compound & space group & case & theory & result & experiment \\
\hline
GeBiSbSe4 & R3m & - & rev-vdW-DF2 & lattice constant a 4.060 angstrom; unit-cell parameter c 39.20 angstrom; ρ_calc 6.404 g/cm3; average nearest-neighbor distance 2.810 angstrom; average spacing between adjacent layers 13.07 angstrom & - \\
NiBr2 & R-3m & - & PBE+D3(BJ) & lattice constant a 3.639 angstrom; unit-cell parameter c 18.14 angstrom & a = 3.708 Å (CdCl2 type) \\
full-Heusler GaMnCo2 & - & - & DFT (PBE) & lattice constant a 5.711 angstrom; ρ_calc 8.650 g/cm3; average nearest-neighbor distance 2.473 angstrom; separation of the closest pair of atoms 2.473 angstrom & a = 5.77 Å (L21, 298 K) \\
Y2Se2HI & Pmm2 & - & DFT (PBEsol) & lattice constant a 3.762 angstrom; lattice parameter b 3.873 angstrom; unit-cell parameter c 9.579 angstrom & - \\
Ta5TiC6 & Cmmm & Ge substituting for C (site 1 of 4), 16.7% Ge & DFT (PBEsol) & lattice constant a 4.369 angstrom; lattice parameter b 17.08 angstrom; unit-cell parameter c 4.372 angstrom; average distance from the dopant site to its 6 nearest neighbors 2.786 angstrom; change in average atomic volume 25.69 % & - \\
NbTiCN & P3m1 & boron replacing carbon (B_C), doped with 25% boron & DFT (PBEsol) & lattice constant a 2.981 angstrom; unit-cell parameter c 5.544 angstrom; average distance from the dopant site to its 6 nearest neighbors 2.233 angstrom; change in average atomic volume 1.615 % & - \\
WO3 & Pm-3m & tantalum replacing tungsten (Ta_W), doped with 11.1% tantalum & DFT (PBEsol) & lattice constant a 3.807 angstrom; average distance from the dopant site to its 6 nearest neighbors 1.952 angstrom; change in average atomic volume 1.026 % & - \\
PbAs2O6 & P-31m & tin replacing arsenic (Sn_As), 1 in every 6 substituted & r2SCAN meta-GGA & lattice constant a 5.009 angstrom; unit-cell parameter c 5.285 angstrom; average distance from the dopant site to its 6 nearest neighbors 2.058 angstrom; change in average atomic volume 0.186 % & - \\